First-principles data

## SrZrNi4P4 (C2/m), -1.5% biaxial strain in the (100) plane, other dimensions held
optB86b-vdW results
calculated band gap: 0.0 eV

## WMoTe4 (Cm)
GW (G₀W₀@PBE) results
calculated band gap: 1.0 eV

## HfTi3O8 (Cmmm)
optB86b-vdW results
calculated band gap: 1.2 eV

## NiFe7 (Cmmm), on the lattice of NiCu7
WC results
calculated band gap: 0.0 eV